GW (G₀W₀@r²SCAN) predicts that AlGa4ScN6 in P3m1 has a calculated largest gap near EF of 3.737 eV and a calculated energy of the lowest unoccupied state relative to the highest occupied state of 3.737 eV.